DFT results

r2SCAN+rVV10 run on hydroxylated monoclinic HfO2(-111), with 2.3 terminal OH and 2.3 bridging OH per nm², reaction Ru(tmm)(CO)3 → Ru(tmm)(CO)2* + CO (Ru(tmm)(CO)3 = tricarbonyl(trimethylenemethane)ruthenium), 1.31 nm² cell finished: Bader net atomic charge of the reacting O at the saddle point = -1.32 e, Bader net atomic charge of the reacting Ru at the saddle point = 0.88 e, Bader net atomic charge of the reacting C at the saddle point = 1.04 e
r2SCAN+rVV10 run on dried amorphous SiO2, with strained, exposed Si and 1.4 free OH per nm², reaction Ru(tmm)(CO)3 → Ru(tmm)(CO)2* + CO (Ru(tmm)(CO)3 = tricarbonyl(trimethylenemethane)ruthenium) at a full inhibitor layer of butanethiol (bound by BuSH → C4H9S* + H*; 0.7 per nm²), 1.45 nm² cell (remark: an unconfirmed saddle; one patch of a glass that a learned potential made; the slab has a lower form) finished: Bader net atomic charge of the reacting O at the saddle point = -1.44 e, Bader net atomic charge of the reacting Ru at the saddle point = 0.87 e, Bader net atomic charge of the reacting C at the saddle point = 1.16 e